DFT results

Q: What does r²SCAN give for Be substituting for Ga next to Be substituting for Ga in GaN (gallium nitride) (charge -1, Cs symmetry, atom: the defect's Be with the shorter distance to its nearest N, with 3 N as neighbours)?
A: The maximum eigenvalue of the atom's 3×3 on-site Hessian block (all other atoms frozen) is 14.7 eV/Å², the on-site IFC (intermediate axis, other atoms fixed) is 13.8 eV/Å² and the on-site force constant along the softest direction (all other atoms fixed) is 6.72 eV/Å².